Computed values

r2SCAN+rVV10 predicts that ZnSiBi2 (I-42d) has a formation energy of 0.22 eV atom⁻¹.

r²SCAN predicts that Ba3Fe4O12 (Im-3m) has a formation energy of -1.81 eV atom⁻¹.